First-principles data

Crystal	Space group	System	Theory	Interatomic distance of the most elongated Zn-O neighbor pair at 0% applied shear strain [Å]	Interatomic distance of the most elongated Zn-O neighbor pair at 1.4% applied shear strain [Å]	Interatomic distance of the most elongated Zn-O neighbor pair at 3.5% applied shear strain [Å]	Interatomic distance of the most elongated Zn-O neighbor pair at 7% applied shear strain [Å]	Interatomic distance of the most elongated Zn-O neighbor pair at 10.5% applied shear strain [Å]	Interatomic distance of the most elongated Zn-O neighbor pair at 14% applied shear strain [Å]
ZnO	P63mc, #186	WZ, (11-20)[0001] shear loading, other σ_ij = 0	r²SCAN	1.973	1.973	1.974	1.975	1.977	1.980